argutite (germanium oxide), Cu dopant on a Ge site (Cu_Ge), charge -2, spin 1/2, about C2h symmetry, nucleus: Ge with 6 O at 1.80 to 1.93 Å, 2.83 Å from the atom with the most spin, mean of 2 alike / r²SCAN on HSE06 geometries (remark: the isotropic part lacks core polarization) / isotropic component of the germanium-73 hyperfine tensor: 3.86 MHz / ⁷³Ge axial hyperfine parameter b (defined by A∥ = a + 2b): 0.11 MHz
diamond-cubic germanium, Zn interstitial (Zn_i), at the measured lattice, charge +1, spin 1/2, about Td symmetry, nucleus: Ge with 4 Ge at 2.45 to 2.51 Å and 1 Zn at 2.87 Å, 2.87 Å from the atom with the most spin, mean of 6 alike / DD-PBE0 on HSE06 geometries (remark: probably depends on the cell's size; the isotropic part lacks core polarization) / isotropic component of the germanium-73 hyperfine tensor: -11.7 MHz / ⁷³Ge axial hyperfine parameter b (defined by A∥ = a + 2b): -0.22 MHz
zinc blende Si0.5Ge0.5 (F-43m), Ag dopant on a Si site (Ag_Si), an ordered alloy, charge +1, spin 1, about Cs symmetry, nucleus: Ge with 3 Si at 2.38 to 2.39 Å and 1 Ag at 2.52 Å, with the most spin / r²SCAN on HSE06 geometries (remark: the isotropic part lacks core polarization) / isotropic component of the germanium-73 hyperfine tensor: -19.6 MHz / ⁷³Ge axial hyperfine parameter b (defined by A∥ = a + 2b): -7.32 MHz